Computed values

| compound | space group | system | method | remark | result |
|---|---|---|---|---|---|
| iridium platinum germanide (IrPtGe2) | Pmn21 | (100) face, 5.5 Å thick film | r2SCAN meta-GGA | - | density of states within about 0.4 eV of the Fermi level 0.430 states/eV per atom |
| SnGe3SSe3 | Pm | - | rVV10 | - | volume 25.2 Å³ per atom |
| arsenic triselenide | - | Se-site Sb (SbSe) (site 3 of 3) in a sheet, 1 in every 18 substituted | vdW-DF2 | doubtful | work function 5.15 eV |
| AlBP2(010) | Cm | 5.0 Å thick film | DFT (PBEsol) | - | density of states at the Fermi level 0.248 states/eV per atom |
| LiSi2N3 | - | (110)-oriented slab, thickness ≈ 9 Å, indices referred to the ordered cell | PBE0@PBE | - | calculated band gap 5.67 eV |
| magnesium zinc oxide (MgZnO2) | R-3m | neutral O vacancy (VO), supercell of 28 atoms | DFT (PBEsol) | - | mean outward shift of the defect site's first shell of neighbours -0.072 Å; largest shift of a host atom 0.241 Å |
| gallium aluminum oxide (GaAlO3) | Pmn21 | (100) face, 7.7 Å thick film | PBE+D3(BJ) | doubtful: the cells may differ in a second way, such as a distortion that only some of them made, so their differences needn't come from the stated change | electron affinity 4.13 eV |
| NiAl2 | P21/m | - | DFT (PBE) | - | density of states within about 0.2 eV of the Fermi level 0.462 states/eV per atom |